DFT results

Formula	Symmetry	System	Theory	Remark	Result
HfTi5N5	P-1	C substituting for N (site 1 of 3), 1 in 15	DFT (r2SCAN)	doubtful: two programs disagree under PBEsol	energy of substitution 1.71 eV
intermetallic Ta2MoZnGa	Pmc21	-	DFT (r2SCAN)	-	average distance between Zn and its 9 nearest neighbours 2.625 Å
Ti3AlC (titanium aluminum carbide)	R-3m	-	r²SCAN+D3(BJ)	-	mean density of states in a window of roughly ±0.4 eV centred on EF 0.633 states/eV per atom
Nb2C (niobium carbide)	P-3m1	W_Nb defect, 1-in-18 replacement	AM05	-	mean density of states in a window of roughly ±0.4 eV centred on EF 0.478 states/eV per atom
CuBiO3	-	(001) film, about 13 Å thick (on the ordered crystal's own axes), with As for the outermost Bi	HSEsol+SOC	-	EA 5.62 eV
intermetallic TiCo4Pt	F-43m	Ni_Co defect, 1-in-16 replacement	MACE-MPA-0 (machine-learned potential)	-	energy of substitution -0.09 eV
intermetallic HfTaFe4	F-43m	V_Ta (q = 0) defect, supercell of 24 atoms	DFT-LDA	-	mean density of states in a window of roughly ±0.4 eV centred on EF 1.034 states/eV per atom; spin polarization near EF -6.99 %; maximum site-projected spin moment 1.795 μB
IrPdCuGa	F-43m	-	DFT (PBEsol)	-	mean density of states in a window of roughly ±0.4 eV centred on EF 0.433 states/eV per atom